## TlAuF6 (space group R-3m)
HSE06 hybrid DFT results
E$_{f}$: -1.24 eV/atom

## CrVO3(OH) (space group Pm)
r2SCAN+U results
E$_{f}$: -2.13 eV/atom

## sodium chromite (space group No. 160)
r2SCAN+U results
E$_{f}$: -2.23 eV/atom
experimental value: NaCrO2 (R-3m): formation enthalpy -875.3 kJ/mol (298 K)

## La$_{4}$C (space group No. 156)
r2SCAN meta-GGA results
E$_{f}$: -0.10 eV/atom

## Cr$_{2}$MnSe$_{4}$ (space group No. 227)
r2SCAN meta-GGA results
E$_{f}$: -0.90 eV/atom

## SrSe$_{11}$O$_{23}$ (space group No. 6)
r2SCAN+rVV10 results
E$_{f}$: -0.92 eV/atom

## MoScCaO$_{4}$ (space group No. 91)
r2SCAN+U results
E$_{f}$: -3.06 eV/atom

## NaGeAsO$_{5}$ (space group No. 55)
r2SCAN meta-GGA results
E$_{f}$: -1.61 eV/atom

## SnNi$_{3}$Na$_{3}$O$_{8}$ (space group No. 12)
r2SCAN+U results
E$_{f}$: -1.43 eV/atom

## NiCo$_{3}$B$_{2}$ (space group No. 42)
r2SCAN meta-GGA results
E$_{f}$: -0.19 eV/atom

## ordered Rb$_{0.5}$K$_{1.5}$O (space group No. 115)
r2SCAN meta-GGA results
E$_{f}$: -1.13 eV/atom

## PdMg$_{2}$Sr$_{4}$Ge$_{3}$ (space group No. 71)
r2SCAN meta-GGA results
E$_{f}$: -0.50 eV/atom

## CuGeTeO6 (space group Pc)
r2SCAN meta-GGA results
E$_{f}$: -1.19 eV/atom

## Cu$_{3}$TlS$_{2}$ (space group No. 164)
HSEsol results
E$_{f}$: -0.29 eV/atom
experimental value: Cu3TlS2 (C2/m): formation enthalpy -159.2 kJ/mol (298 K, EMF)

## Cs2InGaBr6 (space group Fm-3m)
rev-vdW-DF2 results
E$_{f}$: -1.25 eV/atom

## Mg2PtSi (space group Fm-3m)
r2SCAN meta-GGA results
E$_{f}$: -0.35 eV/atom

## AuK$_{2}$O (space group No. 58)
r2SCAN meta-GGA results
E$_{f}$: -0.92 eV/atom

## hcp chromium monohydride, no spin
r2SCAN meta-GGA results
E$_{f}$: 0.14 eV/atom
experimental value: CrH (P63/mmc): formation enthalpy -6 kJ/mol, or -0.031 eV/atom (298 to 423 K)

## Cu$_{2}$Sr$_{4}$S$_{3}$ (space group No. 164)
r2SCAN meta-GGA results
E$_{f}$: -1.61 eV/atom

## Fe2O3 (space group P-3m1)
HSE06 hybrid DFT results
E$_{f}$: -1.71 eV/atom
experimental value: Fe2O3 (α, R-3c): formation enthalpy -824.2 kJ/mol (298 K)

## ZrNiAl-type AlPdGd
DFT (PBE) results
E$_{f}$: -0.85 eV/atom

## CuRbBr$_{3}$ (space group No. 60)
r2SCAN+rVV10 results
E$_{f}$: -1.06 eV/atom

## Ir$_{2}$Sr (space group No. 194)
r2SCAN meta-GGA results
E$_{f}$: -0.32 eV/atom

## K3TiS4 (space group C2/m, no. 12)
r2SCAN+rVV10 results
E$_{f}$: -1.34 eV/atom

## tungsten oxytetrafluoride (space group No. 2)
r2SCAN+D4 results
E$_{f}$: -2.77 eV/atom
experimental value: WOF4 (C2/m): formation enthalpy -1414.5 kJ/mol (298 K)

## η-carbide Ni$_{3}$W$_{3}$C
r2SCAN+rVV10 results
E$_{f}$: -0.03 eV/atom

## SnBa$_{4}$S$_{5}$ (space group No. 79)
r2SCAN+rVV10 results
E$_{f}$: -2.04 eV/atom

## ordered EuIrAs$_{0.5}$P$_{0.5}$ (space group No. 26)
r2SCAN meta-GGA results
E$_{f}$: -1.08 eV/atom

## Mn$_{4}$Ba$_{2}$GeP$_{3}$ (space group No. 99)
r2SCAN meta-GGA results
E$_{f}$: -0.87 eV/atom

## cerium disilicide (space group No. 141)
DFT (PBE) results
E$_{f}$: -0.65 eV/atom
experimental value: formation enthalpy -50 kcal/mol (298 K)

## Pb3Pa2O8 (space group P4/mmm)
r2SCAN meta-GGA results
E$_{f}$: -2.64 eV/atom

## Os$_{2}$U$_{2}$C (space group No. 123), no spin
r2SCAN meta-GGA results
E$_{f}$: -0.07 eV/atom